Simulation summary

At the r²SCAN level, ZrSc2Ba3S5O4 (P1) (remark: doubtful: the cell and its end members may not have kept one structure) shows an energy of mixing from Ba3Sc2ZrO9 and Ba3Sc2ZrS9 in the P-3m1 structure of -120.4 meV/atom. At the r²SCAN level, ZrSc2Ba3SO8 (C2/m) (remark: doubtful: the cell and its end members may not have kept one structure) shows an energy of mixing from Ba3Sc2ZrO9 and Ba3Sc2ZrS9 in the P-3m1 structure of 15.51 meV/atom.